Simulation summary

According to PET-MAD (a learned potential), the Σ11(113) Cu GB co-doped with O at the large-volume substitutional site and C at interstitial position 2 has a per-defect segregation energy of -1.02 eV, a grain boundary energy of -2.75 J/m² and an excess volume of 3.50 Å.
According to LDA (VASP, on a learned potential's structure), a Σ7(123) grain boundary in Mo with C in hole 1 has a per-defect segregation energy of -1.94 eV and a grain boundary energy of 0.377 J/m².
According to PET-MAD (a learned potential), O adsorbed on monolayer Ir on Os(0001) under +2% strain has an E<sub>ads</sub>(O) at 1/4 ML of -2.72 eV, a differential E<sub>ad</sub> of O (θ from 1/4 to 1/2 ML) of -2.13 eV, a differential O adsorption energy from 1/2 to 1 ML of -0.98 eV and a vertical vibrational frequency of oxygen at a coverage of 1/4 monolayer of 445 cm^-1.
According to CCSD(T) at the basis limit, the oxidative addition of the Cl<sub>2</sub>HSi–Cl bond to SiHCl has a binding energy E<sub>b</sub> of the complex of 16.44 kJ mol⁻¹, a ΔE‡ for insertion of 13.31 kJ mol⁻¹ and a reaction energy ΔE of -179.72 kJ mol⁻¹.
At the a tunnelling model on r²SCAN (VASP, relaxed, k points: 4) level, Ga_Si at the a-Ti<sub>0.50</sub>Si<sub>0.50</sub>/Si contact (plane 3, site 1, 4 Si neighbours, sample 11) shows a log₁₀ of contact resistivity ρ<sub>c</sub> in Ω-cm² of -9.09.
At the PET-MAD (a learned potential, grain ang: 18, relaxed ang: 14) level, the Cu Σ19(116) GB with one C atom in interstitial position 1 and another replacing Cu at the open site shows a per-defect segregation energy of -1.17 eV, a grain boundary energy of -0.166 J/m² and an excess volume of 0.577 Å.
According to PET-MAD (a learned potential), B hopping along O-Si⁴⁺-O at a thick rough Si(001)/SiO2 interface, model C (around 25: Si-O-Si 136° and 142°) with charge +1 has a reaction energy ΔE for the diffusion step of -0.407 eV and a migration barrier height ΔE<sub>m</sub> of 2.61 eV.
At the PET-MAD (a learned potential) level, Si hopping along O-Si⁴⁺-O at a Si(111)/SiO2 interface, model A (around 28: Si-O-Si 148° and 127°) at +2.5% strain shows a defect formation energy E<sub>form</sub>, taking the atom in crystalline silicon as the reference of 2.41 eV and a migration barrier height ΔE<sub>m</sub> of 2.86 eV.
At the OrbMol (a learned potential, on PBE0 structures) level, the oxidative addition of the H<sub>3</sub>Si–Cl bond to Al(CH<sub>3</sub>) shows a binding energy E<sub>b</sub> of the complex of 12.03 kJ mol⁻¹, a ΔE‡ for insertion of 33.16 kJ mol⁻¹ and a reaction energy ΔE of -181.59 kJ mol⁻¹.
At the r²SCAN (VASP, relaxed) level, C for Ge in plane 2 (site 2, with 4 Ge as neighbours) at a contact of amorphous Ti0.50Ge0.50 on Ge, sample 1 shows an E<sub>seg</sub> (bulk → site) of 0.131 eV, a Φ<sub>Bn</sub> shift of -0.120 eV and an excess volume introduced by the dopant of -39.7 Å³.
At the PET-MAD (a learned potential) level, the O-Sc-O migration pathway of Ga at the Si(110)–SiO<sub>2</sub> boundary with Sc in place of Si⁴⁺ (structural model C, 140° and 130° Si-O-Si angles around site 23) shows a reaction energy ΔE for the diffusion step of 0.555 eV and a migration barrier height ΔE<sub>m</sub> of 1.53 eV.
At the HSE06 level, the O jump along the O–Si(4+)–O linkage around site 16 (∠Si–O–Si = 143° and 152°) in Si(001)–SiO<sub>2</sub> interface model B strained by +2.0% and carrying a charge of +1 shows a formation energy E<sub>f</sub> with respect to the atom in crystalline silicon and a host of the same charge of 4.29 eV, a reaction energy ΔE for the diffusion step of 0.200 eV and a migration barrier height ΔE<sub>m</sub> of 0.453 eV.
According to CCSD(T) (PySCF, jul-cc-pV(D+d)Z), the insertion of SiHCl into the H<sub>3</sub>Si–SiH<sub>3</sub> bond has a ΔE‡ for insertion of 37.21 kJ mol⁻¹, a reaction energy ΔE of -170.14 kJ mol⁻¹ and a S–T splitting of the inserting fragment of 139.27 kJ mol⁻¹.
According to r²SCAN, substitutional Al on Ge site 3 of plane 5, with 3 Ge and 1 Si nearest neighbors, in sample 9 of an amorphous Ti<sub>0.50</sub>(Si,Ge)0.50 contact to Si<sub>0.5</sub>Ge<sub>0.5</sub> has an excess volume introduced by the dopant of -2.25 Å³, an energy left over after taking out the dopant atom of 0.00082 eV and an abs(ΔV) remaining after removal of the dopant of 0.32 Å³.
At the PET-MAD (a learned potential) level, O/Nb(110) (1 L O<sub>2</sub> at 350 K) shows a differential adsorption energy ΔE<sub>diff</sub> of the last O adatoms of -5.87 eV and an integral adsorption energy per O atom of -5.86 eV.
At the r²SCAN (VASP, relaxed) level, substitutional P on Si site 3 (1 Ge and 3 Si neighbours) in plane 5 of the a-Ti<sub>0.50</sub>(Si,Ge)0.50/Si<sub>0.5</sub>Ge<sub>0.5</sub> contact (wide sample 3) shows an E<sub>seg</sub> (bulk → site) of -0.686 eV, a Φ<sub>Bn</sub> shift of -0.390 eV and an excess volume introduced by the dopant of -0.134 Å³.